At the r2SCAN, of the electrons alone level, Ta₂O₃BrCl₃ (Cm, No. 8) shows a refractive index anisotropy (Δn) of 0.192 and a refr. index of 1.986.
At the r²SCAN level, YAlSiS (P3m1) shows a theoretical density of 3.22 g/cm3, a formation energy with respect to competing phases of 75 meV/atom and a cohesive energy per atom of 4.93 eV per atom.
At the HSE06 level, BiSbCl₄ (P2₁, No. 4) shows a calculated band gap of 2.10 eV.
At the HSE06 level, Ca₂ScAsO₆ (R3̄, No. 148) shows a calculated band gap of 5.52 eV.
At the r²SCAN level, Li₂GeMoO₆ (R3, No. 146) shows a calculated band gap of 2.75 eV.
At the r²SCAN level, Nb₃V₂Ga₃H (P6₃/mcm, No. 193) shows a net magnetic moment μ of 0.00 μ_B/atom.
At the r²SCAN level, K₂CdSnS₄ (Pc, No. 7) shows a maximum thickness-extensional electromechanical coupling k_t² of 9.6 %, a piezoelectric charge coefficient d33 along the direction of its maximum of 19.8 pC/N, a maximum longitudinal piezoelectric stress coefficient of 0.50 C/m², a largest thin-film transverse piezoelectric coefficient e31,f of 0.43 C/m², a maximum piezoelectric voltage constant g33 of 229.0 mV m/N and a highest thin-film figure of merit for energy harvesting (e31,f²/ε) of 2.2 GPa.
At the r²SCAN level, BaAu₂H (Imm2, No. 44) shows a calculated band gap of 0.00 eV.